Computed values

| formula | symmetry | case | method | remark | result | experiment |
|---|---|---|---|---|---|---|
| GaLa2Te | R-3m, rhombohedral | - | DFT-PBEsol | without LO-TO splitting | highest zone-center phonon 159 cm⁻¹ | - |
| Ta2O5 (ditantalum pentoxide) | Pmmn, orthorhombic | - | DFT-r2SCAN | - | mean lattice thermal conductivity at 300 K 12.46 W/(m K); mean lattice thermal conductivity at 300 K with a single isotope of each element 12.47 W/(m K) | Ta2O5 (phase not stated): thermal conductivity = 0.12 W/(m K) (cross-plane, 0.5-2.0 um sputtered film on silicon) |
| VAg3Te4 | P-43m, cubic | - | MN15-L | doubtful | electron effective mass 3.15 electron masses | - |
| GeTe2 (germanium ditelluride) | P21/c, monoclinic | - | HSEsol+SOC | - | theoretical smallest direct gap 0.794 eV | - |
| SnZn2SeS3 | Cm, monoclinic | - | DFT-HSE06 | - | volume 23.8 Å³ per atom | - |
| MgTiIrPt | I-4m2 | - | r²SCAN+SOC | - | volume 15.0 Å³ per atom | - |
| Al3Ru2Ti | Pm, monoclinic | - | DFT-PBEsol | - | phonon-limited resistivity at 300 K 47.4 μΩ cm | - |
| Nb2Sn | Cmmm | - | HISS+SOC | - | lowest optical phonon at the zone centre (negative if imaginary) 107.6 cm⁻¹ | - |
| LuInW2O8 | P-3m1 | - | DFT-HSE06 | - | theoretical band gap 5.35 eV | - |
| AlCu2Ag | P4/mmm, tetragonal | - | DFT-PBEsol | without LO-TO splitting | highest zone-center phonon 266 cm⁻¹ | - |
| Ga2In2Ba | I4/mmm, tetragonal | P = 6 GPa | DFT-HSE06 | without LO-TO splitting | highest zone-center phonon 250 cm⁻¹ | - |
| Sn5GeC4 | Imm2, orthorhombic | - | DFT (LDA) | - | formation energy 0.84 eV per atom | - |